Computed values

With DFT (LDA), we obtain for Pb_In (12-fold site) in In6 Rh5 (Immm) (16.7% Pb doping) a mean density of states in a window of roughly ±0.4 eV centred on EF of 0.509 states/eV per atom. Calculations on As_Ge (next to 3 Hf and 6 Ru) in Ge1 Hf1 Ru1 (Cc) (substituted fraction x = 1/12) with BEEF-vdW yield a mean density of states in a window of roughly ±0.4 eV centred on EF of 0.374 states/eV per atom. With DFT-HSE06, we obtain for Ag_Pt (next to 8 Nb and 4 Pt) in Nb2 Pt3 (C2/m) (substituted fraction x = 1/21) a mean density of states in a window of roughly ±0.4 eV centred on EF of 0.466 states/eV per atom. With DFT-HSE06, we obtain for Rb_Ba in Ba2 In1 O1 Sr1 (P4/mmm) (substituted fraction x = 1/12) a mean density of states in a window of roughly ±0.4 eV centred on EF of 0.489 states/eV per atom. Calculations on Ga3 Ir2 La2 (C2/m) with r2SCAN+SOC yield a mean density of states in a window of roughly ±0.4 eV centred on EF of 0.528 states/eV per atom. With DFT-PBEsol, we obtain for a neutral Pd vacancy in Mg2Pd (I41/amd) (48-atom cell) a mean density of states in a window of roughly ±0.4 eV centred on EF of 0.398 states/eV per atom. With optPBE-vdW, we obtain for O_N in C1 Ge1 Hf3 N1 (P-3m1) (25% O doping) a mean density of states in a window of roughly ±0.4 eV centred on EF of 0.334 states/eV per atom. Calculations on V substituting for W in WTi3C4 (I4/mmm) (1 in 4) with DFT-HSE06 yield a mean density of states in a window of roughly ±0.4 eV centred on EF of 0.244 states/eV per atom. With DFT-PBEsol, we obtain for Va_Cu (q = 0) (next to 2 Cu and 8 Zn) in Cu3 Mg1 Zn9 (P-1) (supercell size: 26 atoms) a mean density of states in a window of roughly ±0.4 eV centred on EF of 0.262 states/eV per atom. With DFT-PBEsol, we obtain for Ca2Au4Ga3Sn (C222) a mean density of states in a window of roughly ±0.4 eV centred on EF of 0.403 states/eV per atom. Calculations on In_Au (q = 0) (4-fold site) in Al4 Au3 Ca2 In1 (P-4m2) (supercell size: 30 atoms) with BEEF-vdW yield a mean density of states in a window of roughly ±0.4 eV centred on EF of 0.405 states/eV per atom. With r2SCAN+SOC, we obtain for Ba5Sn2Bi (I4/mcm) a mean density of states in a window of roughly ±0.4 eV centred on EF of 0.455 states/eV per atom. Calculations on Tl_Al in Al1 Ca2 Ni3 Si4 (P-4m2) (substituted fraction x = 1/4) with DFT-HSE06 yield a mean density of states in a window of roughly ±0.4 eV centred on EF of 0.300 states/eV per atom. Calculations on Mo_Se (q = 0) (site 8 of 8) in Mo2 Se8 Ta1 W1 (Cm) (supercell size: 24 atoms) with rVV10 yield a mean density of states in a window of roughly ±0.4 eV centred on EF of 0.147 states/eV per atom. With DFT-PBEsol, we obtain for Va_Y (q = 0) (next to 2 Sn and 4 Te) in Sn1 Te4 Y5 (I4/m) (supercell size: 30 atoms) a mean density of states in a window of roughly ±0.4 eV centred on EF of 0.387 states/eV per atom. Calculations on Ga_Ge in A15 Cr3Ge (25% Ga doping) with DFT-HSE06 yield a mean density of states in a window of roughly ±0.4 eV centred on EF of 0.531 states/eV per atom. With DFT-PBEsol, we obtain for Li_Cu in Cu6 Ta1 Ti2 (P6/mmm) (5.56% Li doping) a mean density of states in a window of roughly ±0.4 eV centred on EF of 0.571 states/eV per atom. With optB88-vdW, we obtain for C_N (site 5 of 7) in Hf3 N7 Ti1 Zr3 (I4mm) (14.3% C doping) a mean density of states in a window of roughly ±0.4 eV centred on EF of 0.331 states/eV per atom. With vdW-DF3-opt1, we obtain for Rh3Cu (P-6m2) a mean density of states in a window of roughly ±0.4 eV centred on EF of 1.472 states/eV per atom. Calculations on Hf_Zr in Si3 Ti1 W1 Zr3 (P-6c2) (substituted fraction x = 1/12) with DFT-HSE06 yield a mean density of states in a window of roughly ±0.4 eV centred on EF of 0.453 states/eV per atom. With DFT-r2SCAN, we obtain for Ba3 Ga1 In2 Mg3 (P-62m) a mean density of states in a window of roughly ±0.4 eV centred on EF of 0.830 states/eV per atom. With rev-vdW-DF2, we obtain for a neutral Se vacancy (site 3 of 5) in HfPt4Se10 (P-3m1) (45-atom cell) a mean density of states in a window of roughly ±0.4 eV centred on EF of 0.229 states/eV per atom. Calculations on In_Zn in Al1 Cu1 Pd1 Zn1 (P4mm) (substituted fraction x = 1/8) with optB88-vdW yield a mean density of states in a window of roughly ±0.4 eV centred on EF of 0.276 states/eV per atom. With rMS-RPBEl, we obtain for Ga_As (q = 0) (site 4 of 4) in As4 B5 Ga3 N4 (Cm) (supercell size: 32 atoms) a mean density of states in a window of roughly ±0.4 eV centred on EF of 0.061 states/eV per atom.